Calculated properties

AlN(10-10), with one F on each top Al and one H on each top N, etch step *NH + HF(g) → F (on 1 Al) + *NH-H (HF splitting its H-F bond), 0.93 nm² cell by r²SCAN+rVV10 (remark: the product has a lower form) → length of the new N-H bond in the product 1.04 Å
a-Si₃N₄ (4.3 F nm⁻², 4.3 NH nm⁻²), etch step (*N)SiF3 + HCl(g) → *NH + SiClF3(g) (HCl breaking the last Si-N back bond; once the site has reacted with 2 HF), at the Si atom initially coordinated to three F at 1.57, 1.57 and 1.58 Å and one N at 1.68 Å, breaking the 1.68 Å bond, 1.16 nm² supercell by r²SCAN+rVV10 (remark: its edge-sharing tetrahedra may be unusually reactive; one patch of a glass that a learned potential made; one site of one small amorphous model; the reference surface relaxed to a lower form; the surface is metastable, as it has a lower form) → length of the new N-H bond in the product 1.01 Å
amorphous Ta₂O₅ with 4.7 OH per 100 Å² of surface, reaction SiMe3(NMe2) → SiC5H15N(H)* (in which the surface's O-H bond parts, with what it took from the surface in brackets; SiMe3(NMe2) = (dimethylamino)trimethylsilane), 1.27 nm² supercell by r²SCAN+rVV10 (remark: one patch of a glass that a learned potential made; the slab has a lower form) → length of the new N-H bond in the product 1.06 Å
TiN(100) at zero adsorbate coverage, etch step *NH + HBr(g) → Br (on 1 Ti) + *NH-H (HBr splitting its H-Br bond; once the site has reacted with 1 HBr), 1.16 nm² surface cell by r²SCAN+rVV10 → length of the new N-H bond in the product 1.05 Å